| formula | functional | remark | electron barrier [eV] | hole barrier [eV] | observed |
|---|---|---|---|---|---|
| NiSi2 deposited on CdS(0001) | r2SCAN with HSE06 band edges | this method failed a lab check: a barrier's change between two contacts on one III–V crystal; this method failed a lab check: a barrier's change between two nitrides or other such compounds on Si or Ge | 0.29 | 1.87 | - |
| La deposited on ZnSe(001) | r2SCAN with HSE06 band edges | this method failed a lab check: a barrier's change between two contacts on one III–V crystal; this method failed a lab check: a barrier's change between two nitrides or other such compounds on Si or Ge | 0.39 | 1.90 | - |
| HfRh deposited on Si(110) | r2SCAN with HSE06 band edges | this method failed its lab check | 0.49 | 0.63 | - |
| IrSi on InGaAs2(110) | r2SCAN with HSE06 band edges | this method failed a lab check: a barrier's change between two contacts on one III–V crystal; this method failed a lab check: a barrier's change between two nitrides or other such compounds on Si or Ge | -0.23 | 0.75 | - |
| CuInSe2(101) contacted by In(101) | r2SCAN+rVV10 with HSE06 band edges | this method failed a lab check: a barrier's change between two metals on one substrate | -0.02 | 0.76 | In on CuInSe2: Schottky barrier for holes 0.62 eV (effective barrier height, I/V) |
| Sb deposited on Si(110) | r2SCAN with HSE06 band edges | - | 0.45 | 0.67 | Sb on Si: Schottky barrier for electrons 0.3 eV (100 to 200 K, n-type, polycrystalline contact, (111) and (100) faces, C-V), Schottky barrier for holes 0.19 eV (single crystal, (100) face, p-type Si, Sb thickness in monolayer regime, synchrotron core-level spectroscopy) |
| Zr2Ni deposited on SiGe(110) | r2SCAN with HSE06 band edges | this method failed its lab check | 0.60 | 0.43 | - |
| Ti2Pd deposited on AlN(0001) | r2SCAN with HSE06 band edges | this method failed its lab check | 2.75 | 2.86 | - |